| crystal | case | functional | p-projected spin magnetization within the atom's PAW sphere [electrons] |
|---|---|---|---|
| monoclinic HfO₂ | Os dopant on a Hf site, charge 0, spin 1, about C1 symmetry, nucleus: O with 3 Hf at 2.07 to 2.13 Å, 2.71 Å from the atom with the most spin | HSE06 | 0.033 |